r2SCAN+rVV10 predicts that (La, Y)-codoped Pbcn HfO2 with 3.12% La and 3.12% Y on the cation sublattice and 1.56% compensating vacancies on the O sublattice (stress-free, one quasi-random Hf30LaYO63 cell) has a mean net Bader charge of La of 2.14 e, a mean net Bader charge of Hf of 2.73 e, a mean net Bader charge of Y of 2.27 e and a mean net Bader charge of O of -1.37 e.